Computed values

InGaZnO4 quenched into the amorphous state at 270 K ps⁻¹, O atom (bonded to 1 In, 1 Ga and 1 Zn at 1.86 to 2.06 Å), defect-free, quenched sample 7
functional: HSE06 on r²SCAN geometries
remark: such values missed their lab check; a learned potential made the glass
¹⁷O C_Q: 3.60 MHz